Crystal	Symmetry	Case	Functional	Remark	ΔE<sub>sub</sub> [eV]
Ti<sub>2</sub>N<sub>2</sub>ClBr	Pmm2	point defect Te<sub>Br</sub>, 1 in 4	DFT-r2SCAN	doubtful: it includes the strain energy of another functional's geometry	2.7